Computed values

r²SCAN gives an O atom (bonded to 3 Ga; 3.93 Å from the defect) at an O vacancy (charge +2; the missing O was bonded to 1 Ga and 2 Zn; nearest metals Zn at 2.2 Å, Ga at 2.3 Å, Zn at 2.5 Å, Zn at 3.1 Å and Ga at 3.7 Å) in amorphous InGaZnO4 of low density (5.53 g/cm³) (remark: not checked against measurements; a learned potential made the glass; without the cell's charged background, about 0.2 eV higher per unit of positive charge; with the core hole its sign may differ) an initial-state O 1s binding-energy shift (relative to its element's mean in the defect-free film) of -0.04 eV and an initial-state O 1s binding-energy shift (relative to the same atom without the defect) of 0.11 eV.